| Formula | Space group | System | Method | Remark | Result |
|---|---|---|---|---|---|
| monoclinic scandium indium nitride (ScIn<sub>4</sub>N<sub>5</sub>) | Cm, no. 8 | aluminum dopant on an indium site (Al<sub>In</sub>) (site 4 of 4), 1 in 12 | PBEsol | - | substitutional energy -2.7 eV |
| Cu3P | P63cm | neutral Cu vacancy (site 4 of 4), 24-atom cell, P-rich | MS1 | doubtful: it includes the strain energy of another functional's geometry | defect formation energy -0.2 eV |